First-principles data

Compound	System	Functional	Remark	Result
Al₂O₃ (amorphous, 7.2 surface OH per nm²)	C atom (bonded to H and 2 C; one of 4 alike) of intact adsorbed benzotriazole, θ = 0.90 nm⁻²	r2SCAN ΔSCF on r2SCAN+rVV10 geometries	not checked against measurements; one small patch, and a learned potential made the glass; the surface is metastable, as it has a lower form	core-level C 1s binding-energy shift (relative to C bonded to H and 2 C in gaseous benzotriazole, 1.38 and 1.40 Å from its heavy neighbours) 0.02 eV; initial-state part of the C 1s shift (relative to C bonded to H and 2 C in gaseous benzotriazole, 1.38 and 1.40 Å from its heavy neighbours) 0.82 eV; final-state (screening) part of the C 1s shift (relative to C bonded to H and 2 C in gaseous benzotriazole, 1.38 and 1.40 Å from its heavy neighbours) -0.80 eV
dehydrated a-SiO₂ (strained, exposed Si sites, 1.4 free OH nm⁻²)	C atom (bonded to 2 H, O and C) of intact adsorbed EtOH, θ = 0.69 nm⁻²	r2SCAN ΔSCF on r2SCAN+rVV10 geometries	not checked against measurements; one small patch, and a learned potential made the glass; the surface is metastable, as it has a lower form	core-level C 1s binding-energy shift (relative to C bonded to 2 H, O and C in gaseous EtOH) 1.26 eV; initial-state part of the C 1s shift (relative to C bonded to 2 H, O and C in gaseous EtOH) 2.14 eV; final-state (screening) part of the C 1s shift (relative to C bonded to 2 H, O and C in gaseous EtOH) -0.88 eV
bare Ru(0001)	C atom (in C6H5S; bonded to H and 2 C, and to Ru of the surface; C-C 1.43 to 1.44 Å, C-surface Ru 2.55 Å; one of 2 alike) of reacted PhSH (split into C6H5S (on Ru) and H (on Ru)), coverage 0.99 per nm²	r2SCAN ΔSCF on r2SCAN+rVV10 geometries	not checked against measurements; other products may be lower	core-level C 1s binding-energy shift (relative to C bonded to H and 2 C in gaseous PhSH, 1.39 and 1.39 Å from its heavy neighbours, after adding the adsorbate-free surface's work function) -0.54 eV; initial-state part of the C 1s shift (relative to C bonded to H and 2 C in gaseous PhSH, 1.39 and 1.39 Å from its heavy neighbours, after adding the adsorbate-free surface's work function) 2.30 eV; final-state (screening) part of the C 1s shift (relative to C bonded to H and 2 C in gaseous PhSH, 1.39 and 1.39 Å from its heavy neighbours, after adding the adsorbate-free surface's work function) -2.84 eV
clean Mo(110) surface	C atom (bonded to 3 H and N; one of 8 alike) of intact adsorbed Zr(NMe2)4, θ = 0.89 nm⁻²	PBEsol ΔSCF on r2SCAN+rVV10 geometries	not checked against measurements	C 1s binding energy shift relative to C bonded to 3 H and N in gas-phase Zr(NMe2)4, with the work function of the adsorbate-free surface added -0.70 eV
pristine p(2×2)-reconstructed Si(100) with buckled dimers	C atom (bonded to 3 H and O) of intact adsorbed SiMe3(OMe), θ = 0.85 nm⁻²	PBEsol ΔSCF on r2SCAN+rVV10 geometries	not checked against measurements; at best metastable, as a reacted form is lower; less sure, as electrons probably drifted into a level that the hole pulls down	core-level C 1s binding-energy shift (relative to C bonded to 3 H and O in gaseous SiMe3(OMe)) -0.30 eV
hydroxylated monoclinic HfO2(-111), with 2.3 terminal OH and 2.3 bridging OH per nm²	C atom (bonded to 3 H and C; 1.9 Å above the adsorbate-free surface's top heavy atom) of intact adsorbed ZnEt2, coverage 0.76 per nm²	HSE06 ΔSCF on r2SCAN+rVV10 geometries	not checked against measurements	core-level C 1s binding-energy shift (relative to C bonded to 3 H and C in gaseous ZnEt2) -1.19 eV